Computed values

Compound  Symmetry  Method  Bader charge of Ir (on the site beside 8 Al and 6 Ir) [e]  Bader charge of Al (on the site beside 8 Ir and 6 Al) [e]
cubic AlIr  Pm-3m, No. 221  r2SCAN  -2.25  2.25